First-principles data

α-cristobalite SiO2(101) with 4.9 single silanols per nm², band of the O-H stretch of weakly hydrogen-bonded OH bonded to Si (the lower in wavenumber of 2 such; one mode per cell) at the reacting site before the step O-HfCl3* + O → O-HfOCl2* + Cl (earlier: HfCl4 binds at O-H and loses Cl as HCl), 1.6 nm² cell; r2SCAN+rVV10 (remark: such values missed their lab check in r2SCAN+rVV10); harmonic wavenumber 3706 cm-1; harmonic wavenumber with D in place of H 2699 cm-1